Computed values

With r2SCAN, we obtain for TiNbMoCu5 (P4/mmm) a ρ of 8.586 g/cc, an average nearest-neighbour interatomic distance of 2.602 Å, a lattice parameter along the a axis of 3.783 Å, a lattice parameter c of 7.491 Å and an average of the 12 shortest interatomic distances from the Cu site of 2.656 Å.
With r²SCAN+D3(BJ), we obtain for RbTaOI4 (C2) a ρ of 5.530 g/cc, an average nearest-neighbour interatomic distance of 2.621 Å, a lattice parameter along the a axis of 14.64 Å, a b lattice parameter of 4.002 Å, a lattice parameter c of 8.482 Å and a conventional-cell β of 107.3 °.
Calculations on A15 V3Pt (Pm-3n) (-0.75% uniaxial strain along [110]) with r2SCAN yield a ρ of 10.59 g/cc, an average nearest-neighbour interatomic distance of 2.456 Å, a shortest V–X distance (X in the first shell) of 2.384 Å, a distance from vanadium to the furthest atom in its first coordination sphere of 2.938 Å and an avg. transverse strain εT of 0.237 %.
With r2SCAN, we obtain for Ga2AlBSb4 (P-42m, tetragonal) a ρ of 5.275 g/cc, an average nearest-neighbour interatomic distance of 2.473 Å, a lattice parameter along the a axis of 5.948 Å, a lattice parameter c of 5.911 Å and a mean radius of the first coordination shell around the antimony site of 2.371 Å.